Formula	Case	Method	Remark	Magnitude of the difference between its faces' vacuum levels [eV]
free-standing rutile (P42/mnm) SnO$_{2}$(001) slab with 10 cation layers	23 Å² surface cell, 1 HF added to each of the top and bottom faces	r2SCAN on r2SCAN+rVV10 geometries	not checked against measurements; sensitive to the arrangement of H	0.06
free-standing (10$\bar{1}$0) film of 4 cation layers cut from hexagonal (P-3m1) La$_{2}$O$_{3}$	2×1 slab supercell, top and bottom each binding 2 H$_{2}$O per 48 Å² cell, (hkl) in the 3.9 × 3.9 × 6.1 Å setting	LDA on r2SCAN+rVV10 geometries	not checked against measurements; sensitive to the arrangement of H	0.27
a free-standing (110) film of 12 cation layers cut from anatase (I41/amd) TiO2	with 1 HF taken up on each face per 25 Å² cell	LDA on r2SCAN+rVV10 geometries	not checked against measurements; sensitive to the arrangement of H	0.01